First-principles data

Within r²SCAN, Zn_Co in L11 CoPt (doped with 25% zinc) is found to have a density of states N(E) averaged over approximately EF ± 0.4 eV of 0.846 states/eV per atom, a spin polarization near the Fermi level of -58.57 %, a net spin magnetisation per cell of 6.561 μB and a maximum spin magnetic moment on a single atom of 2.067 μB. Pt_Ni^{×} (site 2 of 5) in iridium platinum nickel silicide (IrPt2Ni5Si8) (space group Pm) (periodic cell with 32 atoms) was studied in r²SCAN, where its density of states N(E) averaged over approximately EF ± 0.4 eV equals 0.247 states/eV per atom.